DFT results

Q: What does r2SCAN give for beta-Cr2N (P-31m) (+1% uniaxial strain along [1-100])?
A: The average DOS within approximately ±0.2 eV of the Fermi level is 1.000 states/eV per atom, the E_strained − E_unstrained is 0.877 meV per atom and the applied uniaxial stress (σ > 0 for tension) is 3.378 GPa.

Q: What does LDA give for Cl6 Cu1 Ni1 Tl2 (P-3m1)?
A: The calculated bandgap is 0.00 eV.